Computed values

Crystal & Symmetry & Case & Functional & Result \\
\hline
ScS & P63/mmc & - & r²SCAN & rigidity modulus 68 GPa; E-modulus 168 GPa \\
CaCu2Au3 & P6/mmm & - & GGA-PBEsol & rigidity modulus 42 GPa; E-modulus 113 GPa \\
monoclinic Sc17CO6N10 & C2/m, monoclinic & - & r²SCAN & formation energy with respect to competing phases 13 meV/atom; D(EF) 0.17 per eV per atom \\
tetragonal BeSiS3 & I-42d, tetragonal & - & r²SCAN+rVV10 & bulk modulus B0 63 GPa \\
monoclinic CsRbAl6Ge2Sb4 & C2/c, monoclinic & - & HSE06 & magnetic moment 0.00 μB/atom \\
hexagonal HfZrB4 & P6/mmm, hexagonal & spin-orbit: if heavy & the Boltzmann equation for a metal (r²SCAN, scaled by Ziman's formula, with PBEsol's spin-orbit correction) & r2SCAN Ziman electron-phonon resistivity at 77 K, SOC-corrected where applicable 0.35 μΩ cm \\
monoclinic Cu2NiSnO4 & P2/m, monoclinic & temperature: 300 & Boltzmann equation in r²SCAN+U & mean relative phonon linewidth at room temperature (BTE, r2SCAN+U) 1.31 %; wave-like tunneling fraction of the lattice thermal conductivity at room temperature from the Boltzmann transport equation with r2SCAN+U 0.87 % \\
monoclinic MgSiBP3 & Cc, monoclinic & (010) face & r²SCAN & valence band maximum below the vacuum level 5.28 eV \\